Q: What does r2SCAN's harmonic phonons, and in part a learned potential's expansion of a structure that it relaxed and DFT didn't give for CaCrO4 [I41/amd]?
A: The zero-point renormalisation (ZPR) of the bandgap using r2SCAN phonons is -494 meV, the band gap renormalization at 300 K relative to the static lattice (r2SCAN phonons) is -617 meV and the temperature coefficient of the bandgap dE_g/dT around 300 K using r2SCAN phonons is -0.736 meV/K.

Task: estimate the r2SCAN's harmonic phonons, and in part a learned potential's expansion of a structure that it relaxed and DFT didn't result for PbZrO4 [Cmmm].
Answer: zero-point renormalisation (ZPR) of the bandgap using r2SCAN phonons -336 meV, band gap renormalization at 300 K relative to the static lattice (r2SCAN phonons) -394 meV and temperature coefficient of the bandgap dE_g/dT around 300 K using r2SCAN phonons -0.415 meV/K